Simulation summary

In2GaAlAs3P (space group Pmm2) by PBE+D3 → energy of mixing from In2GaAlAs4 and In2GaAlP4 in the Pmm2 structure 9.316 meV/atom